Sb3TeSe6 (space group P21/m) was studied in r2SCAN+rVV10, where its density of states at the Fermi energy including spin-orbit interaction equals 0.11 per eV per atom.
Within r2SCAN meta-GGA, CaAu7In2Si2 (space group C2/m) is found to have a real permittivity ε′ at 633 nm of -11 and an ε_2 at 633 nm of 19.
Within r2SCAN meta-GGA, BaMgAu2In (space group I-4m2) is found to have a volume of 25.7 Å³ per atom.
Within r2SCAN meta-GGA, Sr2RhSi3 (space group Fmmm) is found to have a ρλ along the worst axis of 183 ×10⁻¹⁶ Ω m².
C12H15BN2 (space group P21/m) was studied in r2SCAN+rVV10, where its distance between the nearest hydrogen and nitrogen atoms equals 1.06 angstrom, its distance between the nearest carbon and hydrogen atoms equals 1.08 angstrom, its distance between the nearest carbon and nitrogen atoms equals 1.34 angstrom and its distance between the nearest carbon and boron atoms equals 1.62 angstrom.
Within r2SCAN meta-GGA, the 57Fe Mössbauer resonance in Ac2Fe2Ge2N (space group C2/m) is found to have a Fe IS vs. α-Fe of 0.23 mm/s, a Fe Mössbauer ΔE_Q of 0.31 mm/s, a principal EFG component V_zz at the Fe site of 1.84 ×10²¹ V/m², an electric field gradient asymmetry η at the iron nucleus of 0.21 and a local spin moment inside the Fe sphere of 2.53 μB.
NaTl2V3F12 (space group R-3m) was studied in r2SCAN+U, where its size of the spin moment per vanadium atom with spin-orbit interaction included equals 1.52 μB and its net spin moment μ_S from a spin-orbit calculation equals 6.00 μB per formula unit.
Mg2Pd13 (space group P-1) was studied in r2SCAN meta-GGA, where its avg. Bader charge (Mg) equals 1.61 e and its avg. Bader charge (Pd) equals -0.25 e.